First-principles data

formula & symmetry & system & method & remark & result \\
\hline
monoclinic hafnium oxide & - & Ti_Hf–N_i pair, minimum-energy configuration at every charge state & DD-r2SCAN & the supercell may bias an open shell's anisotropy; not checked against measurements & slope of the formation energy with tensile biaxial strain in the (001) plane (charge +2, Fermi level at the valence band top) -17 meV/%; slope of the formation energy with tensile strain under uniaxial stress along [100] (charge +2, Fermi level at the valence band top) 41 meV/% \\
InGaZnO4 & P2/m & N on O's site next to Si on Ga's site, with its cations ordered, in its lowest form at each charge & HSE06 & the supercell may bias an open shell's anisotropy; not checked against measurements & slope of the formation energy with tensile biaxial strain in the (001) plane (charge +1, Fermi level at the valence band top) 149 meV/%; slope of the formation energy with tensile strain under uniaxial stress along [100] (charge +1, Fermi level at the valence band top) 33 meV/% \\